Calculated properties

1. NaMnH3 in Pm-3m, -0.75% biaxial strain in the (111) plane: PBEsol (remark: not the ground state) net spin moment 0.00 μB/atom